Calculated properties

Formula & Space group & Case & Functional & Remark & Result \\
\hline
BaGaAlTe4 & P4/nbm & - & PBEsol & - & volume 34 Å³ per atom \\
tetragonal ZnSc$_{2}$InN & P4/mmm & - & PBEsol & - & density 5.800 g/cm³; mean distance to the nearest neighbour 2.337 Å; lattice constant a 4.365 Å; lattice constant c 4.269 Å; mean distance from the Zn site to its 2 nearest neighbours 2.134 Å \\
monoclinic Li$_{2}$Al$_{2}$SSe$_{3}$ & C2 & - & PBEsol & - & bulk modulus 41 GPa \\
Cs2Rb2NaLi3S4 & Fmm2 & - & PBEsol & - & electron effective mass 0.30 electron masses \\
tetragonal GaBP$_{2}$ & P-4m2 & uniaxially strained by -0.5% along [001] & PET-OMAD-S (machine-learned potential) & - & mean lattice thermal conductivity at 300 K 81.97 W/(m K); lattice thermal conductivity across the c axis at 300 K 93.64 W/(m K); lattice thermal conductivity along the c axis at 300 K 58.62 W/(m K); mean lattice thermal conductivity at 300 K with a single isotope of each element 89.74 W/(m K) \\
trigonal LaGeTaO$_{6}$ & P-31c & - & PBEsol & - & elastic constant C33 176.4 GPa; elastic constant C44 55.85 GPa; Poisson's ratio (Hill average) 0.331; longitudinal speed of sound in a polycrystal 5.742 km/s; transverse speed of sound in a polycrystal 2.885 km/s; elastic Debye temperature 408.3 K \\
Ga5PBi3Sb & Imm2 & - & optPBE-vdW & - & density of states within about 0.2 eV of the Fermi level 0.119 states/eV per atom \\
Li2LaYSe4 & P2/m & - & r2SCAN & without LO-TO splitting & highest zone-center phonon 255 cm⁻¹ \\
rhombohedral Ti$_{3}$NbCN$_{3}$ & R3m & - & LDA & doubtful: it includes the strain energy of another functional's geometry & formation energy -1.7 eV per atom \\
monoclinic V$_{8}$NiPd$_{2}$Pt & C2/m & - & r2SCAN & - & density of states within about 0.4 eV of the Fermi level 1.002 states/eV per atom; highest zone-centre vibration of the computed cell 310.4 cm⁻¹; energy of mixing from V4NiPd and V4PdPt in the Cmmm structure 5.203 meV/atom \\
monoclinic Hf$_{2}$TeSe & Pc & - & HSE06 & - & calculated band gap 0.0 eV \\
trigonal Ti$_{2}$Mo$_{2}$S$_{5}$Se$_{3}$ & P3m1 & [11-20]–[1-100] shear strain: +1.12% & GFN1-xTB (tight binding) & - & energy relative to the unstrained cell 0.291 meV/atom; shear stress 0.442 GPa \\
tetragonal LiY$_{2}$AuO$_{2}$Te$_{2}$ & P-4m2 & cell parameters taken from LiLa$_{2}$AuO$_{2}$Te$_{2}$ & HSE06 & - & calculated smallest direct gap 1.731 eV \\
orthorhombic TiAgB & Cmcm & -2.4% (100) biaxial strain & PBEsol+DMFT & - & largest lasting moment of a d shell in the paramagnet 0.096 μB; largest instantaneous moment of a d shell 1.594 μB; mass enhancement of the quasiparticles 1.117 \\
Cs2YbCl4 & I4/mmm & - & HSE06 & doubtful & calculated band gap 2.8 eV \\
orthorhombic CsVS$_{3}$ & C222$_{1}$ & - & M06-SX & - & calculated band gap 0.5 eV \\